According to vdW-DF3-opt2, Ca4GeTe4Se in No. 79 (remark: doubtful: it includes the strain energy of another functional's geometry) has a mixing energy relative to Ca4GeSe5 and Ca4GeTe5 in the I4 structure of 13.52 meV/atom.